Computed values

[r2SCAN+rVV10] hexagonal GST147, spin-paired calculation: calculated density = 6.35 g cm⁻³, cohesion energy = 2.85 eV/atom; vs measured: GeSb4Te7 (trigonal, P-3m1): density = 6.503 g/cm³ (calculated from lattice parameters)
[r2SCAN+rVV10] MgInPSe (space group R3m): calculated density = 3.99 g cm⁻³, decomposition energy ΔEd (compound minus competing phases) = 68 meV per atom, cohesion energy = 3.52 eV/atom